Computed values

compound  symmetry  lab value  method  result
Ag2In2GeSe6  Cc  -  B3LYP  ΔEf -0.5 eV atom⁻¹
defect stannite HgIn2Te4  -  a = 6.186, c = 12.37 Å (defect stannite)  vdW-DF-cx  unit-cell parameter a 6.212 Å; unit-cell edge length c 12.501 Å
Au2Ho  I4/mmm  -  PBE+D3  ΔEf -0.9 eV atom⁻¹
Fe2As  P4/nmm  -  r²SCAN+D4  effective isotropic shear modulus μ 32.6 GPa; polycrystalline elastic modulus E 89.1 GPa; Poisson's ratio (polycrystalline average) 0.365; elastic modulus C11 148 GPa; elastic modulus C12 76.7 GPa; elastic modulus C13 87.2 GPa